First-principles data

Task: estimate the r2SCAN with half a core hole result for the mean spectrum of 8 random O atoms in amorphous phase of InGaZnO₄ (3 K/ps quench) (pristine, quenched model 8, 1 eV broadening, energies calibrated against the measured ZnO peak) (remark: such values missed their lab check; a learned potential made the glass).
Answer: onset of the O K-edge absorption (where the cross-section reaches 0.25 Mb) 531.96 eV, centroid of the O K-edge absorption (over 528 to 548 eV) 538.83 eV, peak energy of the O K-edge absorption (1st of 2 peaks) 535.0 eV and peak energy of the O K-edge absorption (2nd of 2 peaks) 538.1 eV